DFT results

MgBi2 (I4122) / DFT (LDA) (remark: without LO-TO splitting) / maximum zone-center phonon frequency (no LO-TO splitting) 239 1/cm